formula	case	functional	remark	E$_{B}$(C 1s) (adsorbate-free surface E$_{vac}$ = 0, calibrated to one experimental line) [eV]
HfO$_{2}$($\bar{1}$11) (monoclinic, hydroxylated, 2.3 terminal OH nm⁻² + 2.3 bridging OH nm⁻²)	C atom (bonded to 3 H and O; C-O 1.39 Å) of intact adsorbed Ti(OMe)4, θ = 0.76 nm⁻²	HSE06 ΔSCF on r²SCAN+rVV10 geometries	its lab check passed, but had no case like this; a bond of the surface opens	292.71
α-cristobalite SiO$_{2}$(101) with a surface OCH$_{3}$ density of 4.9 nm⁻²	surface C atom (bonded to 3 H, and to C of the adsorbate; 1.6 Å above the adsorbate-free surface's top heavy atom) beside reacted AlMe3 (split into C2H6Al (on O) and C2H6 (with CH3 from the slab, with no bond to the surface)), θ = 0.61 nm⁻²	r²SCAN ΔSCF on r²SCAN+rVV10 geometries	its lab check passed, but had no case like this; other products may be lower	289.44